First-principles data

optB86b-vdW gives a bilayer of GaSe-type Ga2SeTe (Se-Ga-Ga-Te from the bottom) on ZrSe2 midway between AbC AccA and AbC BaaB stacking (sites lettered from the bottom, anions in capitals, strained to a common lattice) (remark: not checked against measurements; rough, as the gap is nearly or fully closed; sensitive to the choice of valence shells) an energy relative to AbC AccA stacking of 21.34 meV per unit cell and a perpendicular distance between facing atomic planes of neighbouring layers of 3.224 Å. HSE06-D3(BJ) on r2SCAN+rVV10 geometries predicts that a bilayer of GaSe-type Ga2SSe (Se-Ga-Ga-S from the bottom) on PtSe2 in AbC CbbC stacking (sites lettered from the bottom, anions in capitals, strained to a common lattice) (remark: not checked against measurements; sensitive to the layer spacing, which this method didn't relax) has an energy relative to AbC AccA stacking of 131.80 meV per unit cell.